Q: What does LAK ΔSCF on r2SCAN geometries give for an N atom (bonded to 1 Al at 1.90 Å and 4 Ti at 1.97 to 2.37 Å; bonded to the added Al; in the electrode's outer plane) at Al on Ti's site (1.0 Å outside the electrode's outer plane) in a stack of monoclinic ZrO₂(010) slab contacted on both sides by TiN(001), with a surplus of 5.5 O atoms nm⁻² (remark: atoms' shifts narrowly missed their lab check; one small model of the interface; atoms move off their sites)?
A: The N 1s core-electron binding energy (CEBE) from the Fermi level, with one-line calibration to experiment is 396.09 eV and the ΔE_B(N 1s) relative to the electrode-interior average without the defect is -1.02 eV.

Q: What does r2SCAN ΔSCF on r2SCAN+rVV10 geometries give for an N atom (in C8H25HfN4; bonded to H, 2 C and Hf) of reacted Hf(NMe2)4 (split into C6H18HfN3 (on O) and C2H7N (with H from the slab, with no bond to the surface)) on GaN(10-10) with one OH adsorbed at each top-layer Ga site and one H at each top-layer N site (at a coverage of 1.01/nm²) (remark: its lab check passed, but had no case like this; other products may be lower)?
A: The N 1s binding energy (referenced to the vacuum level of the adsorbate-free surface, calibrated to one measured line) is 404.46 eV, the E_B(N 1s) − E_B(substrate N 1s) is 2.29 eV, the initial-state contribution to the N 1s core-level shift relative to the substrate peak is 0.52 eV and the N 1s core-level shift from the substrate line (final-state part only) is 1.77 eV.

Task: estimate the PBEsol ΔSCF on r2SCAN+rVV10 geometries result for a surface N atom (bonded to 3 Si; 2.0 Å below the adsorbate-free surface's top heavy atom; one of 2 alike) beside intact adsorbed BCl3 on bare β-Si3N4(10-10) (coverage 0.76 per nm²) (remark: its lab check passed, but had no case like this; at best metastable, as a reacted form is lower; a bond of the surface opens).
Answer: N 1s binding energy (referenced to the vacuum level of the adsorbate-free surface, calibrated to one measured line) 403.37 eV and E_B(N 1s) − E_B(substrate N 1s) -0.29 eV

Q: What does PBEsol ΔSCF on r2SCAN+rVV10 geometries give for an N atom (bonded to 2 H and N, and to Hf of the surface; donating an H bond to O; one of 2 alike) of intact adsorbed N2H4 on clean m-HfO₂(001) (at a coverage of 0.95/nm²) (remark: its lab check passed, but had no case like this; the surface is metastable, as it has a lower form)?
A: The N 1s binding energy (referenced to the vacuum level of the adsorbate-free surface, calibrated to one measured line) is 406.96 eV.

Q: What does HSE06 ΔSCF on r2SCAN+rVV10 geometries give for an N atom (bonded to N, and to Ti of the surface) of intact adsorbed N2O on bare, unpassivated (101) surface of the anatase polymorph of TiO₂ (at a coverage of 0.86/nm²) (remark: less sure, as electrons probably drifted into a level that the hole pulls down)?
A: The N 1s binding energy (referenced to the vacuum level of the adsorbate-free surface, calibrated to one measured line) is 407.73 eV.